{"formula": "K₄O₅Te (1 0 0)", "sg": "P4₂/mnm, no. 136", "xc": "DFT (r2SCAN)", "surface energy γ [J m-2]": 0.39}
{"formula": "GeNSc₃ (0 0 1)", "sg": "P4/mbm, no. 127", "xc": "DFT (r2SCAN)", "surface energy γ [J m-2]": 1.27}
{"formula": "S₃SbSc (0 0 1)", "sg": "P2₁/m, no. 11", "xc": "band alignment in G0W0 (on r2SCAN's bands)", "G₀W₀ ionisation potential (IP) [eV]": 6.33, "EA (G0W0) [eV]": 4.63}
{"formula": "Cu₃S₃Y", "sg": "R-3, no. 148", "xc": "hybrid DFT (HSE06)", "theoretical minimum vertical gap between the valence and conduction bands [eV]": 2.52, "observed": "Cu3S3Y (trigonal, P-3): band gap = 1.78 eV (conductivity)"}
{"formula": "Ti2NbTl", "sg": "P4/mmm", "xc": "DFT (r2SCAN)", "atomic volume [Å3/atom]": 18.5}
{"formula": "GaAl4As5", "sg": "Imm2", "xc": "DFT (r2SCAN)", "formation energy [eV/atom]": -0.59}
{"formula": "In₈Mg₇S₄Se₁₆Sn", "sg": "P3m1, no. 156", "case": "start: HSE06", "xc": "GW (G0W0@HSE06)", "theoretical energy gap [eV]": 0.71}
{"formula": "Ag₅BaLa₄", "sg": "P4/mmm, no. 123", "xc": "DFT (r2SCAN)", "calculated density [g/cm3]": 7.09, "decomposition energy (negative if stable) [meV atom⁻¹]": 19, "cohesive energy Ec [eV/atom]": 3.46, "density of states at the Fermi level [per eV per atom]": 0.79}
{"formula": "monoclinic samarium niobate (0 1 0)", "xc": "band alignment (HSE06, as a correction to r2SCAN+rVV10)", "remark": "4f levels left out", "min(CBO, VBO) vs. Si (HSE06) [eV]": 1.34, "HSE06 hole injection barrier from silicon at the most stable surface [eV]": 2.73, "CBO vs Si (HSE06, most stable facet) [eV]": 1.34}
{"formula": "CeCu4Al", "sg": "Cmmm", "case": "(010) surface", "xc": "DFT (r2SCAN)", "surface energy γ [J m-2]": 1.35}
{"formula": "AlCuOS", "sg": "P2₁/c, no. 14", "xc": "DFT (r2SCAN)", "calculated density [g/cm3]": 3.74, "decomposition energy (negative if stable) [meV atom⁻¹]": 101, "cohesive energy Ec [eV/atom]": 4.98}
{"formula": "BiO₆SbSr₂", "sg": "R-3, no. 148", "xc": "hybrid DFT (HSE06)", "theoretical energy gap [eV]": 3.34}
{"formula": "Ca₃O₇Zr₂", "sg": "Cmcm, no. 63", "xc": "DFT (r2SCAN)", "total magnetic moment per atom [μB per atom]": 0.00}
{"formula": "Ba₂La₂Se₅ (0 0 1)", "sg": "Cmce, no. 64", "xc": "DFT (r2SCAN)", "surface energy γ [J m-2]": 0.56}
{"formula": "MgPd₅Se", "sg": "P4/mmm, no. 123", "xc": "DFT (r2SCAN)", "K0 [GPa]": 141}
{"formula": "Ti3PtC", "sg": "Cmcm", "xc": "DFT (r2SCAN)", "theoretical energy gap [eV]": 0.00}
{"formula": "AgAlHg₂S₄", "sg": "I-42m, no. 121", "case": "Co substitutional on Al (CoAl)", "xc": "the study of a defect (r2SCAN, against HSE06's band edges)", "formation energy of the defect with the Fermi level at mid-gap, under growth conditions that favour it [eV]": 0.79}
{"formula": "Rh₂ScSn₂", "sg": "P4/nmm, no. 129", "xc": "DFT (r2SCAN)", "root mean square Fermi velocity [10⁵ m/s]": 4.31, "unscreened plasma frequency along a [eV]": 4.08, "plasma frequency ωp along b [eV]": 4.08, "Drude plasma frequency for E ∥ c [eV]": 3.44}
{"formula": "CdHg₂MgSe₄", "sg": "I-42m, no. 121", "xc": "DFT (r2SCAN)", "K0 [GPa]": 50}
{"formula": "BaGeSe₄Zn", "sg": "Ama2, no. 40", "xc": "DFT (r2SCAN)", "atomic volume [Å3/atom]": 29.3}
{"formula": "Al₃₅As₃₆Fe", "sg": "P-3m1, no. 164", "case": "non-spin-polarized", "xc": "DFT (r2SCAN)", "atomic volume [Å3/atom]": 17.9}
{"formula": "GeLiRh", "sg": "P4/nmm, no. 129", "xc": "DFT (r2SCAN)", "atomic volume [Å3/atom]": 16.7}
{"formula": "double perovskite barium indium niobate", "xc": "hybrid DFT (HSE06)", "theoretical minimum vertical gap between the valence and conduction bands [eV]": 5.17}
{"formula": "hexagonal GeMn₃ (20-21)", "xc": "DFT (r2SCAN)", "surface energy γ [J m-2]": 1.32}
{"formula": "AuZn₄Zr", "sg": "I-4m2, no. 119", "xc": "DFT (r2SCAN)", "atomic volume [Å3/atom]": 15.9}
{"formula": "MoPZr", "sg": "P-62m, no. 189", "xc": "r2SCAN, with faces that a learned potential relaxed and DFT didn't", "E_f (5 nm NP, from slabs relaxed by MLIP, not DFT) [eV/atom]": -0.741}
{"formula": "CuPdSe₂", "sg": "Pmna, no. 53", "xc": "DFT (r2SCAN)", "formation energy [eV/atom]": -0.26}
{"formula": "Ni8CoRh15O32", "sg": "Cm", "xc": "r2SCAN+U", "atomic volume [Å3/atom]": 11.0}
{"formula": "defect chalcopyrite Hg2SnSe4", "sg": "I-4", "xc": "hybrid DFT (HSE06)", "valence-band Nv*K* at the HSE06 level": 0.8, "smallest eigenvalue of the HSE06 hole effective mass tensor [m_0]": 0.56, "largest principal hole effective mass (HSE06) [m_0]": 0.80, "minimum same-k energy spacing between the topmost valence band and the next near the valence band maximum in HSE06 [eV]": 0.07, "assured HSE06 complexity factor for holes": 0.8, "assured DOS mass md* for holes from HSE06 [m_0]": 0.55}
{"formula": "InRu₄Zr₃ (1 1 0)", "sg": "Im-3m, no. 229", "xc": "DFT (r2SCAN)", "remark": "on the ZrRu side of (110), O next to Zr, H to Ru", "DFT-r2SCAN reaction barrier for H₂O dissociation from the adsorbed molecular precursor [eV]": 0.27, "transition-state (TS) energy for H₂O splitting at the r2SCAN level [eV]": -0.611}
{"formula": "BiLiNd", "sg": "Pnma, no. 62", "xc": "r2SCAN+rVV10", "formation energy [eV/atom]": -0.86}
{"formula": "Br₄CdMg", "sg": "R-3m, no. 166", "xc": "hybrid DFT (HSE06)", "atomic volume [Å3/atom]": 32.2}